[r2SCAN+U] Mn3WO6 [#7]: energy of formation = -2.12 eV/atom
[r2SCAN+rVV10] InGaS [#164]: volume = 21.9 Å³/atom
[PBEsol] MgAu3Al5 [Imm2]: shear modulus = 36 GPa, Young's modulus = 97 GPa
[r2SCAN] Cu3Mg2GaO8 [P4332]: largest atomic moment = 1.04 μB, magnetisation = 0.00 T, lead of parallel spins over the best other order = -2 meV per magnetic atom
[r2SCAN+rVV10] Hf2Te5 [#12]: volume = 31.9 Å³/atom
[r2SCAN+rVV10] InGaSe [#156]: calculated band gap = 0.00 eV
[r2SCAN+rVV10] Bi2CuAlS5 [#71]: density = 5.37 g/cm³, energy above competing phases = 300 meV/atom, cohesive energy = 3.53 eV/atom, states at Fermi level = 0.17 per eV per atom
[r2SCAN] ScTiMn4 [#160]: energy of formation = -0.09 eV/atom
[r2SCAN] CaAuAs [#194]: calculated band gap = 0.00 eV
[r2SCAN+rVV10] MgPNS2 [#82]: density = 2.30 g/cm³, energy above competing phases = 89 meV/atom, cohesive energy = 4.15 eV/atom
[r2SCAN] Na3MoN3 [Cmc21], (100) surface: ionization energy = 2.57 eV
[r2SCAN] MnRuO4 [I41md]: bulk modulus = 252 GPa
[G0W0@HSE06 with spin-orbit coupling] ordered In0.5Ga0.5Sb0.5As0.5 [#156], start: HSE06: margin of the class by G0W0 = 0.08 eV
[r2SCAN+rVV10] BaZr(BO3)2 [R-3]: calculated band gap = 4.86 eV
[diffusion Monte Carlo on cohesion (with LDA's fixed nodes)] TeO2F2 [P21/c]: cohesive energy by diffusion Monte Carlo = 3.15 eV per atom
[PBEsol] Fe7B3 [P63mc]: bulk modulus = 242 GPa
[r2SCAN] Mn4Be [#221]: bulk modulus = 37 GPa
[optB86b-vdW] TlAuSe [Pnma]: density = 9.88 g/cm³, energy above competing phases = 11 meV/atom
[r2SCAN+rVV10] PdGaS3 [P2/c]: volume = 20.6 Å³/atom
[r2SCAN] HfSnTe3 [#62]: net moment = 0.00 μB/atom
[r2SCAN] Al4Ru3O12 [#14]: net moment = 0.00 μB/atom
[r2SCAN] SrY2BiSe6 [P1]: volume = 31.0 Å³/atom
[r2SCAN] WBe2 [#191]: volume = 10.1 Å³/atom
[r2SCAN+rVV10] Zn2OSe [#92]: volume = 16.9 Å³/atom
[r2SCAN+rVV10] BiMoO4 [#63]: volume = 13.4 Å³/atom
[r2SCAN+rVV10] scandium(III) telluride [#162]: net moment = 0.00 μB/atom
[HSE06] Ra2TiO4 [#62]: net moment = 0.00 μB/atom
[a photovoltaic cell's simulation (drift-diffusion, with HSE06's gap and AMSET on r2SCAN's bands)] Cu3In3Ga2P2S6 [#112]: cell efficiency under the laser at 638 nm = 48.5 %, fill factor under the laser at 638 nm = 84 %, short-circuit current per watt under the laser at 638 nm = 486 mA/W, open-circuit voltage under the laser at 638 nm = 1.19 V
[r2SCAN+rVV10] wurtzite LiBr [P63mc]: largest longitudinal piezoelectric stress coefficient = 0.32 C/m², largest longitudinal piezoelectric strain coefficient = 18.5 pC/N, largest longitudinal piezoelectric voltage coefficient = 367.1 mV m/N, largest piezoelectric shear coefficient = 25.1 pC/N, hydrostatic piezoelectric coefficient = 0.3 pC/N, largest coupling of a longitudinal thickness vibration = 6.6 %
[r2SCAN] NiPdSi [P4/nmm]: bulk modulus = 200 GPa
[r2SCAN+rVV10] Cr2SiOSe4 [#12]: density = 4.50 g/cm³, energy above competing phases = 67 meV/atom, cohesive energy = 4.37 eV/atom
[r2SCAN] CaBe5P4 [#160]: shear modulus = 55 GPa, Young's modulus = 137 GPa